Task: estimate the r2SCAN ΔSCF on r2SCAN+rVV10 geometries result for an I atom (bonded to Hf) of intact adsorbed HfI4 on clean (-111) face of HfO<sub>2</sub> in the monoclinic phase (at a coverage of 0.76/nm²) (remark: not checked against measurements).
Answer: I 3d5/2 core-level shift (CLS) from the line of I bound to Hf in gas-phase HfI<sub>4</sub> -2.21 eV, ΔBE_initial(I 3d5/2) vs. I bonded to Hf in HfI<sub>4</sub>(g) -1.25 eV and core-hole screening part of the I 3d5/2 CLS relative to I bonded to Hf in an isolated HfI<sub>4</sub> molecule -0.96 eV